First-principles data

Task: estimate the DFT-r2SCAN result for Th3Ni2B2C3 in I4/mmm.
Answer: optical dielectric constant (real part, 633 nm) 8.0 and imaginary part of the dielectric constant at a wavelength of 633 nm 15

Task: estimate the DFT-r2SCAN result for rhombohedral AlGa₂Pd₄Sc in R-3m, no. 166.
Answer: optical dielectric constant (real part, 633 nm) -1.8 and imaginary part of the dielectric constant at a wavelength of 633 nm 12